First-principles data

formula & symmetry & theory & energy of mixing ΔE_mix (reference states: In₂PAs and Ga₂PAs, both in space group Cm) [meV atom⁻¹] \\
\hline
In₅GaP₃As₃ & Cm & DFT-PBEsol & 10.40 \\